Crystal, Space group, System, Functional, Result
ZrSi3C2Ge2, Cmm2, -, rev-vdW-DF2, density of states within about 0.2 eV of the Fermi level 0.228 states/eV per atom
rhombohedral BiFeO3, R3c, "under uniaxial strain of +2% in the [0001] direction, other dimensions fixed", PBEsol, mean distance to the nearest neighbour 2.011 Å; shortest distance from O to its first shell of neighbours 1.939 Å; longest distance from O to its first shell of neighbours 2.458 Å